{"formula": "W₂CuCaO₈", "sg": "P1̄, #2", "xc": "PBEsol", "largest spin moment on one atom [μB]": 0.597}
{"formula": "ZrF₄ (zirconium fluoride)", "case": "neutral zirconium vacancy in a sheet, 40-atom cell, Zr-rich", "xc": "HSE06", "remark": "doubtful: it includes the strain energy of another functional's geometry", "defect formation energy [eV]": 23.7}
{"formula": "IrRuMgGe", "sg": "F4̄3m, #216", "xc": "SevenNet-l3i5 (machine-learned potential)", "volume [Å³ per atom]": 14}
{"formula": "SnTa₃", "sg": "Pm3̄n, #223", "case": "nickel substituting for tin, 1 in 8", "xc": "GAM", "substitution energy [eV]": 1.4}
{"formula": "chalcopyrite copper indium diselenide", "case": "ruthenium substituting for indium, 1 in 8", "xc": "HSE12s", "net spin moment of the cell [μB]": 1, "largest spin moment on one atom [μB]": 1.056}
{"formula": "Pt₂IrRuLa₈", "sg": "P2/m, #10", "case": "neutral lanthanum vacancy (next to 1 Ir and 2 Pt), 24-atom cell, from the pure elements", "xc": "HSE06", "remark": "doubtful: it includes the strain energy of another functional's geometry", "defect formation energy [eV]": 2.5}
{"formula": "AuHS", "sg": "Aem2", "xc": "LDA", "theoretical band gap [eV]": 1.9}
{"formula": "ZnCu₂I₄", "sg": "I4̄2m, #121", "xc": "PBEsol", "remark": "without LO-TO splitting", "top optical phonon [cm⁻¹]": 175}